Computed values

rhombohedral PdCoOTe in R3m, at the lattice parameters of PdCoOSe; PBEsol+U; DOS near EF (about ±0.2 eV): 0.440 states/eV per atom; average band velocity magnitude at EF: 4.976 10⁵ m/s; spin polarization near EF: -30.19 %; maximum site-projected spin moment: 2.199 μ_B
orthorhombic ordered Hf₀.₂₅Zr₀.₇₅O₂ in Pmm2, +2.4% biaxial strain in (100), no Poisson relaxation; r2SCAN meta-GGA; average electron effective mass: 0.90 m0
rhombohedral ordered K₀.₅Na₀.₅I in R3̄m; DFT (PBEsol); lowest optical phonon frequency at Γ (imaginary shown as negative): 51.84 cm-1
monoclinic In₃SbP₂ in Cc; MACE-MPA-0+D3(BJ) (machine-learned potential); atomic volume: 28.3 A^3/atom